Computed values

When an O atom (bonded to 1 In, 1 Ga and 1 Zn; 2.85 Å from the defect) at an O vacancy holding one H (charge -1; as H on metal; the missing O was bonded to 1 In, 1 Ga and 1 Zn; nearest metals In at 1.7 Å, Zn at 1.8 Å, Ga at 2.3 Å, In at 3.7 Å and In at 4.2 Å) in low-density a-InGaZnO4 (ρ = 4.75 g/cm³) is calculated with r²SCAN (remark: such values missed their lab check; a learned potential made the glass; metals trap two of the electrons, and in HSE06 such forms are almost never as stable as charge +1), the ¹⁷O quadrupolar coupling constant C_Q is 3.94 MHz and the electric-field-gradient (EFG) asymmetry η is 0.65.
When the Si–N scission of a water-solvated silicon nitride cluster (Si(OH)3-NHSiF3) by HF in combination with the H3O⁺ cation (explicit solvation by 3 extra waters, 1 molar etchant in preassociated form, associative channel) is calculated with ωB97M-V/C-PCM//B3LYP-D4 (remark: this method missed its lab check; the change with temperature is unreliable; ωB97M-V's Si-N barriers are far below those from measured etch rates), the lg(k/s⁻¹) per bond from Eyring theory at 80 °C and c(preassociated etchant) = 1 mol/L is 1.6.